{"compound": "4H-SnS2", "method": "r2SCAN meta-GGA", "electron-phonon coupling λ with 0.1 electrons per atom in r2SCAN": 0.89, "logarithmic mean energy of the phonons that couple with 0.1 electrons per atom in r2SCAN [meV]": 18.7, "superconducting temperature by anisotropic theory with 0.1 electrons per atom in r2SCAN [K]": 12.8, "superconducting temperature with 0.1 electrons per atom in r2SCAN [K]": 12.8}